Computed values

amorphous In-Ga-O with In:Ga = 1:1, O atom (bonded to 2 In and 2 Ga; 3.84 Å from the defect) at interstitial H (charge -1; as a hydroxyl; nearest metals Ga at 2.4 Å, Ga at 2.5 Å, Ga at 2.5 Å, Ga at 2.8 Å and In at 2.9 Å)
functional: r²SCAN
remark: such values missed their lab check; a learned potential made the glass; it may ionize in a larger cell; metals trap two of the electrons, and in HSE06 such forms are almost never as stable as charge +1; includes a lasting rearrangement of the glass; the sign means little, as η is near 1
nuclear quadrupole coupling constant C_Q of ¹⁷O: 3.10 MHz
EFG asymmetry parameter η: 0.93

amorphous In-Ga-O with In:Ga = 3:1, O atom (bonded to 2 In and 1 Ga at 1.93 to 2.18 Å), melt-quench model no. 4, without defects
functional: r²SCAN with semicore states
remark: such values missed their lab check; a learned potential made the glass
nuclear quadrupole coupling constant C_Q of ¹⁷O: 3.66 MHz

low-density a-InGaZnO4 model with ρ = 5.53 g·cm⁻³, O atom (bonded to 3 Ga at 1.88 to 1.92 Å), melt-quench model no. 7, without defects
functional: LAK on r²SCAN geometries
remark: such values missed their lab check; a learned potential made the glass
nuclear quadrupole coupling constant C_Q of ¹⁷O: 5.08 MHz

amorphous In-Zn-O with In:Zn = 1:3, O atom (bonded to 1 In and 3 Zn; 3.17 Å from the defect) at interstitial H (charge -1; as a hydroxyl; nearest metals In at 2.3 Å, Zn at 2.4 Å, Zn at 2.6 Å, In at 2.7 Å and Zn at 2.7 Å)
functional: HSE06 on r²SCAN geometries
remark: such values missed their lab check; a learned potential made the glass; it may ionize in a larger cell; metals trap two of the electrons, and in HSE06 such forms are almost never as stable as charge +1
nuclear quadrupole coupling constant C_Q of ¹⁷O: 1.60 MHz

a-InGaZnO (In:Ga:Zn = 5:1:3), O atom (bonded to 1 In and 3 Zn at 2.01 to 2.20 Å), melt-quench model no. 3, without defects
functional: r²SCAN
remark: such values missed their lab check; a learned potential made the glass
nuclear quadrupole coupling constant C_Q of ¹⁷O: 2.14 MHz
EFG asymmetry parameter η: 0.84

a-InGaZnO (In:Ga:Zn = 4:1:1), O atom (bonded to 4 In; 3.93 Å from the defect) at an O vacancy holding one H (charge +1; as H on metal; the missing O was bonded to 1 In and 2 Ga; nearest metals Ga at 1.8 Å, In at 2.3 Å, Ga at 2.7 Å, In at 3.6 Å and In at 3.6 Å)
functional: r²SCAN
remark: such values missed their lab check; a learned potential made the glass
nuclear quadrupole coupling constant C_Q of ¹⁷O: -1.77 MHz
EFG asymmetry parameter η: 0.20

a-InGaZnO (In:Ga:Zn = 2:1:3), O atom (bonded to 1 In, 2 Ga and 1 Zn; 2.77 Å from the defect) at an O vacancy holding one H (charge +1; as H on metal; the missing O was bonded to 2 In and 1 Zn; nearest metals Zn at 1.8 Å, In at 2.0 Å, In at 2.3 Å, In at 3.3 Å and Zn at 3.5 Å)
functional: HSE06 on r²SCAN geometries
remark: such values missed their lab check; a learned potential made the glass
nuclear quadrupole coupling constant C_Q of ¹⁷O: 4.31 MHz

a-InGaZnO (In:Ga:Zn = 2:2:1), O atom (bonded to 2 In, 1 Ga and 1 Zn at 1.92 to 2.37 Å), melt-quench model no. 7, without defects
functional: LAK on r²SCAN geometries
remark: such values missed their lab check; a learned potential made the glass
nuclear quadrupole coupling constant C_Q of ¹⁷O: 3.34 MHz